DFT results

## Cu2CdGeSe4 [I-42m]
HSE03 results
theoretical VBM–CBM gap: 0.53 eV
measured: band gap 1.2 eV (α, stannite type)